DFT results

Compound, Space group, Case, Functional, Result
orthorhombic Ga2Y9Zn, Cmmm, -, r²SCAN, transverse speed of sound in a polycrystal 2.440 km/s; elastic Debye temperature 264.3 K
cubic CHf2, Fd-3m, "zirconium dopant on a hafnium site, sublattice concentration 1/32", r²SCAN, lattice constant a 9.250 Å; mean distance from the doped site to its 3 nearest neighbours 2.293 Å; change in volume per atom 0.193 %
SrPd2GaSi, P4/nmm, "(100) surface, 4.3 Å film", PET-MAD-S 1.6 (machine-learned potential), surface energy 0.98 J/m2
monoclinic Co4CrRh4, Cm, -, MACE-MPA-0 (machine-learned potential), formation energy 0.05 eV/atom